Calculated properties

formula & symmetry & system & functional & remark & result \\
\hline
c-In2O3 & - & O self-interstitial next to a Sn-for-In substitution, minimum-energy configuration at every charge state & HSE06 & not checked against measurements & (+1/-1) charge transition level above the VBM at -1.5% hydrostatic volume change 2.060 eV; (+1/-1) charge transition level above the VBM at +1.5% hydrostatic volume change 2.074 eV; ε(+1/-1) − E_VBM at -2% (001) biaxial strain, lowest-energy orientation 2.062 eV; ε(+1/-1) − E_VBM at +2% (001) biaxial strain, lowest-energy orientation 2.074 eV; (+1/-1) charge transition level above the VBM at -1% strain under uniaxial stress along [110], most favorable defect orientation 2.060 eV; (+1/-1) charge transition level above the VBM at +1% strain under uniaxial stress along [110], most favorable defect orientation 2.075 eV \\
alpha-quartz SiO2 & - & Ge-for-Si substitution next to a C-for-O substitution, minimum-energy configuration at every charge state & DD-r2SCAN & the supercell may bias an open shell's anisotropy; not checked against measurements & lowest principal value of the elastic dipole tensor for q = -1, E_F = E_VBM (positive = expansive) -0.1 eV; middle eigenvalue of the elastic dipole tensor, charge state -1, E_F at the valence band maximum (positive for lattice expansion) 1.6 eV; most positive principal value of the elastic dipole tensor for charge state -1, Fermi level pinned at the VBM (positive for an expansive defect) 7.5 eV \\
amorphous multicomponent oxide with In, Ga and Zn cations in a mole ratio of 1:2:1 & - & O atom (bonded to 1 In, 2 Ga and 1 Zn; 3.31 Å from the defect) at an O vacancy (charge +2; the missing O was bonded to 1 In, 2 Ga and 1 Zn; nearest metals In at 2.2 Å, Ga at 2.3 Å, Ga at 2.3 Å, Zn at 2.4 Å and Ga at 3.2 Å) & LAK on r2SCAN geometries & such values missed their lab check; a learned potential made the glass; includes a lasting rearrangement of the glass & ¹⁷O quadrupole coupling C_Q (eQV_zz/h) 2.80 MHz \\
third transition state in the aqueous oxidation of the Ge-Ge bond of GeH2(OH)-GeH3 (a cluster model of germanium) by H2O2 with HCl & - & 3 further explicit waters, etchant at 1 mol/L, its parts already together, multistep oxidation; at this point: 2 Ge-O bonds form, Ge-Ge breaks and O-O breaks & ωB97M-V/SMD//B3LYP-D4 & probably too high, as this functional overestimates saddles with a long O-O bond & Ge-Ge WBO (bond to leaving group) 0.69; IAO partial charge of the central Ge 0.77 e; net atomic charge of the leaving Ge from IAO population analysis 0.36 e; Wiberg index for the partially formed Ge-O bond 0.07 \\
gallium zinc oxide (amorphous, 1 Ga per 1 Zn) & - & Zn atom (bonded to 4 O at 1.95 to 2.06 Å), quenched structure 6, no defects & r2SCAN & such values missed their lab check; a learned potential made the glass & QCC C_Q for Zn-67 7.4 MHz; quadrupole asymmetry parameter η 0.03 \\
cubic GaP & - & vacancy on the Ga sublattice next to a Si-for-Ga substitution, charge +1, spin 3/2, about Cs symmetry, nucleus: Ga with 4 P at 2.34 to 2.39 Å, 5.98 Å from the atom with the most spin, mean of 2 alike & PBEsol on HSE06 geometries & the ground state is unsure; not a gapped ground state in this method & net unpaired spin inside the atomic Voronoi polyhedron 0.014 electrons \\
amorphous In-Ga-Zn oxide (In:Ga:Zn = 2:1:3) & - & Ga atom (bonded to 5 O; to 4 O without the defect; 3.41 Å from the defect) at interstitial H (charge -1; as a hydroxyl; nearest metals Zn at 2.4 Å, Ga at 2.5 Å, Ga at 2.5 Å, Ga at 2.6 Å and Zn at 3.3 Å) & r2SCAN & such values missed their lab check; a learned potential made the glass; metals trap two of the electrons, and in HSE06 such forms are almost never as stable as charge +1; includes a lasting rearrangement of the glass & C_Q(⁷¹Ga) 15.8 MHz; quadrupole asymmetry parameter η 0.50 \\
hexagonal La2O3 & P-3m1, no. 164 & Al-for-La substitution, q = -1, point group Cs, approximately C_3v & HSE06 at r2SCAN's lattice & - & ⟨d(Al–O)⟩ over 4 O neighbors of the defect Al 1.794 Å \\
AlMe2(OiPr) adsorbed on bare Cu2O(111) & - & coverage 0.81 per nm², intact & HSE06-D3//r2SCAN+rVV10 & not checked against measurements; counts from the monomer, though the vapour can be largely dimers; at best metastable, as a reacted form is lower in r2SCAN+rVV10 & ΔE_ads (negative means binding) -3.38 eV \\
first intermediate in the aqueous cleavage of the Si-O bond of Si(OSiH3)F2-OSiH3 (a cluster model of SiO2) by water & - & 6 further explicit waters, in pure water, associative path; at this point: adduct & ωB97M-V/SMD//B3LYP-D4 & - & Wiberg index of the scissile Si–O bond to the leaving group 0.70; IAO partial charge of the central Si 1.96 e; net atomic charge of the leaving O from IAO population analysis -1.02 e \\
HfO2:(Sc,P) in the polar Pca2₁ phase, on 6.25% and 6.25% of cation sites respectively & - & cell and ions relaxed to zero stress, single Hf28Sc2P2O64 SQS cell, single-domain state, 1 along the long axis, 3 along P measured from the fluorite phase & HSE06 & not checked against measurements & elastic stiffness coefficient c44 (Voigt notation) 76 GPa; elastic stiffness coefficient c55 (Voigt notation) 26 GPa; elastic stiffness coefficient c66 (Voigt notation) 83 GPa \\
hexagonal Re & P6_3/mmc, no. 194 & vacancy-assisted Hf migration, substituting for Re, as a complex with a vacant Re site & r2SCAN & this method missed its lab check on differences between solutes & activation energy of diffusion with equilibrium vacancies 4.39 eV; activation energy of diffusion at a fixed vacancy concentration 1.14 eV \\
gas-phase ligand exchange between SiF4 and GeH4 to form SiHF3 and GeH3F & - & - & PW6B95-D3(BJ)//ωB97X-D3(BJ) & not checked against measurements & enthalpy of activation at 298 K (singlet pathway, from separated reactants) 182.1 kJ/mol \\
a-InGaZnO4 surface at a coverage of 6.9 OH/nm² & - & band of the symmetric Si-Cl stretch of Cl bonded to Si (mixed with the skeletal bend at Si bonded to two Cl, O and Si; the 3rd highest in wavenumber of 3 such; one mode per cell) at the reacting site before the step O-H* + O-Si(SiCl3)Cl2* → (O)2Si(SiCl3)Cl* + HCl (earlier: Si2Cl6 binds at O-H and loses Cl as HCl; SiCl3 = trichlorosilyl), simulation cell of 1.2 nm² & r2SCAN+rVV10 & such values missed their lab check in r2SCAN+rVV10; one small patch, and a learned potential made the glass & ν̃_harm 368 1/cm; harmonic band position after H → D exchange 366 1/cm \\
Si2CN4 & Aea2 & interstitial P & r2SCAN & - & Bader charge of the P atom in charge state +3 1.90 e; Bader charge of the P atom in charge state +2 1.31 e; Bader charge of the P atom in charge state +1 1.47 e; Bader charge of the P atom in charge state 0 1.08 e; Bader charge of the P atom in charge state -1 1.37 e; Bader charge of the P atom in charge state -2 0.85 e \\
amorphous In-Zn oxide (In:Zn = 1:3) & - & O atom (bonded to 3 In; to 3 In and 1 Zn without the defect; 3.10 Å from the defect) at interstitial H (charge +1; as a hydroxyl; nearest metals Zn at 2.3 Å, In at 2.5 Å, In at 2.5 Å, In at 2.7 Å and In at 2.8 Å) & r2SCAN & such values missed their lab check; a learned potential made the glass & ¹⁷O quadrupole coupling C_Q (eQV_zz/h) 4.89 MHz; quadrupole asymmetry parameter η 0.78 \\
bare Co(0001) & - & surface Co atom (bonded to 9 Co, and to Cl and Sn of the adsorbate; 0.1 Å above the adsorbate-free surface's top heavy atom) beside reacted SnCl4 (split into Sn (on Co) and 4 × Cl (on Co)), coverage 1.19 per nm² & r2SCAN ΔSCF on r2SCAN+rVV10 geometries & its lab check passed, but had no case like this; its calibration, in a metal, may not carry over; other products may be lower; about the mean of a spin-split line & E_B(Co 2p3/2) (E_F = 0, calibrated to one experimental line) 778.27 eV \\
indium zinc oxide (amorphous, 1 In per 5 Zn) & - & O atom (bonded to 4 Zn; 3.14 Å from the defect) at interstitial H (charge +1; as a hydroxyl; nearest metals Zn at 2.3 Å, Zn at 2.4 Å, Zn at 2.6 Å, Zn at 2.7 Å and Zn at 2.8 Å) & HSE06 on r2SCAN geometries & such values missed their lab check; a learned potential made the glass; includes a lasting rearrangement of the glass & ¹⁷O quadrupole coupling C_Q (eQV_zz/h) -3.40 MHz \\
gallium zinc oxide (amorphous, 1 Ga per 2 Zn) & - & O atom (bonded to 1 Ga and 3 Zn; to 3 Zn without the defect; 3.99 Å from the defect) at an O vacancy with one H 3.9 Å away (charge -1; as H on metal; the missing O was bonded to 1 Ga and 3 Zn; the metals nearest to the vacant site are Zn at 1.5 Å, Zn at 1.6 Å, Zn at 1.8 Å, Zn at 2.0 Å and Zn at 3.3 Å) & LAK on r2SCAN geometries & such values missed their lab check; a learned potential made the glass; metals trap two of the electrons, and in HSE06 such forms are almost never as stable as charge +1 & ¹⁷O quadrupole coupling C_Q (eQV_zz/h) 2.52 MHz \\
Mn_Mo defect 5.2 Å below the Mo(111) surface & - & - & BEEF-vdW on rescaled rev-vdW-DF2 geometries & the same calculation in rev-vdW-DF2 missed its lab check on pure metals & Mn-for-Mo replacement energy relative to a single Mn atom in vacuum and solid Mo -2.74 eV \\
2H-AlN & - & Zr-for-Al substitution next to a Sc-for-Al substitution, charge 0, spin 1/2, about C1 symmetry, nucleus: Al with 4 N at 1.88 to 1.89 Å, 3.2 Å from the atom with the most spin & PBEsol on HSE06 geometries & - & ²⁷Al nuclear quadrupole coupling constant (NQCC) 1.75 MHz; net unpaired spin inside the atomic Voronoi polyhedron 0.005 electrons \\
AbC CbA-stacked bilayer MgCl2 with antiparallel layer orientation & - & stacking written from the bottom layer up, anion sites capitalized & optB86b-vdW & not checked against measurements & E − E(AbC AcB) 49.20 meV per unit cell; interlayer separation measured between the facing planes of atoms 3.600 Å \\
the intermediate in the aqueous cleavage of the Si-C bond of SiF3-CH2F (a cluster model of a low-k film, as made or after a plasma) by HF & - & 3 further explicit waters, etchant at 1 mol/L, associative path; at this point: adduct & ωB97M-V/SMD//B3LYP-D4 & - & Wiberg index of the scissile Si–C bond to the leaving group 0.69; IAO partial charge of the central Si 1.88 e; net atomic charge of the leaving C from IAO population analysis -0.37 e; new-bond Si–O Wiberg index 0.33 \\
O on hfac-precovered Ir(111) (1.9 hfac nm⁻²) & - & 1.61 nm² cell, hfac: hexafluoroacetylacetonate & rev-vdW-DF2 & this method missed its lab check on clean surfaces & formation energy referenced to gas-phase H2O and H2 0.58 eV \\